According to r²SCAN+rVV10 with HSE06 band edges, the Fm-3m TiC(100)/P-4m2 AlInP2(100) [zincblende (110)] interface (remark: this method failed a lab check: a barrier's change between two metals on one substrate) has an electron barrier of 0.722 eV and a hole barrier of 1.46 eV. At the r²SCAN level, hexagonal SnAlTi6 (P-6m2, hexagonal) shows a formation energy of -0.30 eV per atom.